| Crystal | Symmetry | System | Theory | Remark | Substitution energy [eV] |
|---|---|---|---|---|---|
| MnAl6 | Cmcm | Li substituting for Mn, 1 in 4 | PBEsol | - | 1.91 |
| In2Ga5P3Sb4 | Cm, no. 8 | substitutional N on the P site (next to 4 In), 1 of 9 replaced | OFR2 | doubtful: it includes the strain energy of another functional's geometry | 1.09 |
| PtTa2S6 | C2/m, no. 12 | substitutional Se on the S site (site 2 of 3), 1 of 18 replaced | rVV10 | - | 0.55 |
| TiTa5Al2C4 | P3m1, no. 156 | substitutional Nb on the Ti site, 1 of 4 replaced | r²SCAN+SOC | doubtful: it includes the strain energy of another functional's geometry | 0.49 |